Rb2AgInBr6 [Fm-3m]
functional: GGA-PBE
remark: doubtful: the cell is unstable against strain in DFT
elastic constant C11: 11.05 GPa
elastic constant C12: 28.43 GPa
elastic constant C44: 7.79 GPa

Nb2VMoO6 [R3]
functional: PET-OMat-S (machine-learned potential)
remark: doubtful: it relaxed to a cell whose proportions differ from the given one's by over 8%
elastic constant C11: 155.0 GPa
elastic constant C12: 173.1 GPa
elastic constant C13: 180.4 GPa
elastic constant C33: 258.2 GPa
elastic constant C44: 110.2 GPa
highest zone-centre vibration of the computed cell: 540.0 cm⁻¹

W5Au3 [Im-3m]
functional: GGA-PBE
remark: doubtful: the cell is unstable against strain in DFT
elastic constant C11: 178.9 GPa
elastic constant C12: 285.8 GPa
elastic constant C44: 161.6 GPa

InGa3Sb4 [P-43m]
functional: GGA-PBEsol
elastic constant C11: 73.46 GPa
elastic constant C12: 36.23 GPa
highest zone-centre vibration of the computed cell: 207.0 cm⁻¹

Pb2SnSSe2 [P3m1]
functional: GGA-PBE
remark: doubtful: the cell is unstable against strain in DFT
elastic constant C11: 66.65 GPa
elastic constant C12: 34.02 GPa
elastic constant C13: 25.31 GPa
elastic constant C33: 45.75 GPa
elastic constant C44: -28.07 GPa

IrCuAl4 [I422]
functional: PET-OMat-S (machine-learned potential)
elastic constant C11: 141.4 GPa
elastic constant C12: 144.6 GPa
elastic constant C13: 78.66 GPa
elastic constant C33: 170.4 GPa
elastic constant C44: 14.83 GPa

HfSiC2 [R3m]
functional: GGA-PBEsol
remark: doubtful: the cell is unstable against strain in DFT
elastic constant C11: 294.7 GPa
elastic constant C12: 99.75 GPa
elastic constant C13: 101.4 GPa
elastic constant C33: 375.7 GPa
elastic constant C44: -13.04 GPa

CaInAlO4 [R3m]
functional: GGA-PBEsol
remark: doubtful: the cell is unstable against strain in DFT
elastic constant C11: 200.2 GPa
elastic constant C12: 113.7 GPa
elastic constant C13: 113.3 GPa
elastic constant C33: 262.1 GPa
elastic constant C44: -21.74 GPa

Cu4OSe [P-43m]
functional: r²SCAN+rVV10
remark: doubtful: the cell is unstable against strain in DFT
elastic constant C11: 93.11 GPa
elastic constant C12: 86.77 GPa
elastic constant C44: -1.93 GPa

Te5S3 [Pm-3m]
functional: SevenNet-l3i5 (machine-learned potential)
elastic constant C11: 65.46 GPa
elastic constant C12: 80.00 GPa
elastic constant C44: 5.05 GPa
highest zone-centre vibration of the computed cell: 149.0 cm⁻¹

SnGe2SeTe2 [P3m1]
functional: PET-OMAD-S (machine-learned potential)
elastic constant C11: 76.73 GPa
elastic constant C12: 21.45 GPa
elastic constant C13: 28.57 GPa
elastic constant C33: 41.17 GPa
elastic constant C44: -37.74 GPa

LaScNb2O8 [I-4]
functional: MACE-MPA-0 (machine-learned potential)
elastic constant C11: 206.7 GPa
elastic constant C12: 126.3 GPa
elastic constant C13: 79.92 GPa
elastic constant C33: 152.0 GPa
elastic constant C44: 19.64 GPa
highest zone-centre vibration of the computed cell: 765.2 cm⁻¹

Ba2CoMnO5 [P4/mmm]
functional: PET-OMat-S (machine-learned potential)
elastic constant C11: 199.6 GPa
elastic constant C12: 29.85 GPa
elastic constant C13: 54.98 GPa
elastic constant C33: 169.7 GPa
elastic constant C44: 59.60 GPa
highest zone-centre vibration of the computed cell: 498.1 cm⁻¹

Li4NF [I41/a]
functional: PBEsol+D3
elastic constant C11: 93.97 GPa
elastic constant C12: 40.61 GPa
elastic constant C13: 23.87 GPa
elastic constant C33: 127.3 GPa
elastic constant C44: 30.69 GPa

Ag3In2 [R-3m]
functional: PET-MAD-S 1.6 (machine-learned potential)
elastic constant C11: 81.15 GPa
elastic constant C12: 64.02 GPa
elastic constant C13: 43.50 GPa
elastic constant C33: 108.2 GPa
elastic constant C44: 5.16 GPa
highest zone-centre vibration of the computed cell: 140.9 cm⁻¹